According to a model fitted to full electron-phonon transport (PBEsol, on bands fitted to HSE06's), trigonal MgCd₂P₂ [P3̄m1] (carriers: electrons) has a peak directionally averaged thermoelectric power factor for electrons, predicted by a model fit to full matrix elements of 30 μW/(cm K²).